Calculations on a free-standing 2D crystal of BiSbTe3 [No. 160] (2 layers thick) with PBE+D3(BJ) (remark: doubtful) yield an electron affinity of 4.39 eV.
With HSE06@PBE, we obtain for a (100) slab of Ag2InAlSe4 [No. 82] (9.0-Å-thick slab) an electron affinity of 4.88 eV.